Computed values

Calculations on interstitial F next to interstitial H in monoclinic HfO2 (P21/c) (net spin 1 μB at charge -1 and 0 μB at charge -2, in a metastable form at charge -1) with DFT-HSE06 (remark: one charge is never the lowest (negative U); the pair isn't bound at some charges; the host also self-traps holes; from an extrapolated curve; such barriers missed their lab check, and real ones can be far lower) yield a classical h⁺ capture barrier (CCD curve crossing, q_initial = -2) of 0.37 eV.